First-principles data

- NiAgAl₂ (space group C2/m, No. 12): PET-OMat-S (machine-learned potential) ΔHf -0.20 eV per atom
- CaCr₂S₄ (space group Fd3̄m, No. 227): PET-OMat-S (machine-learned potential) ΔHf -1.02 eV per atom